Within PBEsol ΔSCF on r²SCAN+rVV10 geometries, a surface Hf atom (bonded to 6 O, and to O of the adsorbate; 2.0 Å below the adsorbate-free surface's top heavy atom) beside reacted SiMe3(OMe) (split into C3H9Si (on O) and CH3O (on Hf)) on monoclinic HfO<sub>2</sub>(-111) hydroxylated to 2.3 bridged and 2.3 terminal OH groups/nm² (coverage = 0.76/nm2) (remark: its lab check passed, but had no case like this; other products may be lower; less sure for a transition metal in a compound) is found to have a hafnium 4f7/2 core-electron binding energy shift (ΔCEBE) from the same level in the substrate of -0.16 eV.